Simulation summary

Cu6Ag4ZnCd (space group Amm2) by rMS-RPBEl (remark: doubtful: it includes the strain energy of another functional's geometry) -> mixing energy relative to Cu3Ag2Zn and Cu3Ag2Cd in the Cmmm structure 5.865 meV/atom